{"compound": "insertion reaction SiH2I2 + SiF2 → SiHF2SiHI2 in the gas phase", "method": "ωB97M-V//ωB97X-D3(BJ)", "remark": "this method missed its lab check on activation energies", "activation enthalpy at 298 K (from separated reactants, singlet path) [kJ/mol]": 115.0}
{"compound": "gas-phase oxidative addition Ru(C2H5)Cp(CO) + HBr → RuH(C2H5)CpBr(CO)", "method": "r²SCAN-D4//ωB97X-D3(BJ)", "remark": "the same calculation in ωB97M-V missed its lab check on activation energies", "activation enthalpy at 298 K (from separated reactants, singlet path) [kJ/mol]": 22.7}
{"compound": "gas-phase reaction SiCl(OH)3 + H2O → Si(OH)4 + HCl", "method": "r²SCAN-D4//ωB97X-D3(BJ)", "remark": "the same calculation in ωB97M-V missed its lab check on activation energies; part of the path wasn't followed, so the barrier may be higher", "activation enthalpy at 298 K (from separated reactants, singlet path) [kJ/mol]": 43.4}
{"compound": "gas-phase reaction SiH2I2 + Si(CH3)3(N(CH3)2) → SiHI2N(CH3)2 + SiH(CH3)3", "method": "ωB97M-V//ωB97X-D3(BJ)", "remark": "not checked against measurements", "activation enthalpy at 298 K (from separated reactants, singlet path) [kJ/mol]": 90.5}
{"compound": "the gas-phase protolysis Pt(CH3)2Cp(OH) + H2O → Pt(CH3)Cp(OH)2 + CH4", "method": "r²SCAN-D4//ωB97X-D3(BJ)", "remark": "the same calculation in ωB97M-V missed its lab check on activation energies; part of the path wasn't followed, so the barrier may be higher", "activation enthalpy at 298 K (from separated reactants, singlet path) [kJ/mol]": 140.6}
{"compound": "gas-phase reaction Ir(OH)3F3 + H2O → Ir(OH)4F2 + HF", "method": "PBE0-D3(BJ)//ωB97X-D3(BJ)", "remark": "the same calculation in ωB97M-V missed its lab check on activation energies; strong spin-orbit coupling is left out", "activation enthalpy at 298 K (from separated reactants, quartet path) [kJ/mol]": 145.6}
{"compound": "gas-phase ligand-exchange reaction SiHCl3 + In(CH3)3 → SiCl3CH3 + InH(CH3)2", "method": "PW6B95-D3(BJ)//ωB97X-D3(BJ)", "remark": "not checked against measurements", "activation enthalpy at 298 K (from separated reactants, singlet path) [kJ/mol]": 82.4}
{"compound": "gas-phase reaction Ga(CH3)3 + HBr → Ga(CH3)2Br + CH4", "method": "PBE0-D3(BJ)//ωB97X-D3(BJ)", "remark": "the same calculation in ωB97M-V missed its lab check on activation energies", "activation enthalpy at 298 K (from separated reactants, singlet path) [kJ/mol]": -2.1}
{"compound": "gas-phase addition Mo((CH3)3CN)2Cl2 + BCl3 → Mo(BCl2NC(CH3)3)((CH3)3CN)Cl3", "method": "r²SCAN-D4//ωB97X-D3(BJ)", "remark": "not checked against measurements", "activation enthalpy at 298 K (from separated reactants, singlet path) [kJ/mol]": 10.2}
{"compound": "gas-phase reaction SiCl3F + HF → SiCl2F2 + HCl", "method": "r²SCAN-D4//ωB97X-D3(BJ)", "remark": "the same calculation in ωB97M-V missed its lab check on activation energies", "activation enthalpy at 298 K (from separated reactants, singlet path) [kJ/mol]": 99.9}
{"compound": "the gas-phase protolysis ZrCl4 + CH3SH → Zr(CH3S)Cl3 + HCl", "method": "ωB97M-V//ωB97X-D3(BJ)", "remark": "this method missed its lab check on activation energies; the saddle lies below the separated products", "activation enthalpy at 298 K (from separated reactants, singlet path) [kJ/mol]": 61.0}
{"compound": "the gas-phase ligand exchange Nb(CH3)3Cl2 + SiH3N(CH3)2 → Nb(N(CH3)2)(CH3)2Cl2 + SiH3CH3", "method": "PW6B95-D3(BJ)//ωB97X-D3(BJ)", "remark": "not checked against measurements", "activation enthalpy at 298 K (from separated reactants, singlet path) [kJ/mol]": 64.4}
{"compound": "Ta(N(CH3)2)5(g) + H(g) → Ta(CH3NCH2)(N(CH3)2)4(g) + H2(g)", "method": "ωB97M-V//ωB97X-D3(BJ)", "remark": "this method missed its lab check on activation energies", "activation enthalpy at 298 K (from separated reactants, doublet path) [kJ/mol]": 9.8}
{"compound": "gas-phase reaction SiH3N(CH3)2 + CH3C(O)OH → SiH3OC(CH3)(O) + HN(CH3)2", "method": "ωB97M-V//ωB97X-D3(BJ)", "remark": "this method missed its lab check on activation energies", "activation enthalpy at 298 K (from separated reactants, singlet path) [kJ/mol]": -26.4}
{"compound": "gas-phase reaction WH(CH3)5 + H2 → WH2(CH3)4 + CH4", "method": "r²SCAN-D4//ωB97X-D3(BJ)", "remark": "the same calculation in ωB97M-V missed its lab check on activation energies", "activation enthalpy at 298 K (from separated reactants, singlet path) [kJ/mol]": 27.6}
{"compound": "gas-phase reaction of Sc(N(CH3)2)3 with NH2 to form Sc(CH3NCH2)(N(CH3)2)2 and NH3", "method": "r²SCAN-D4//ωB97X-D3(BJ)", "remark": "the same calculation in ωB97M-V missed its lab check on activation energies; the saddle lies below the separated products", "activation enthalpy at 298 K (from separated reactants, doublet path) [kJ/mol]": -143.2}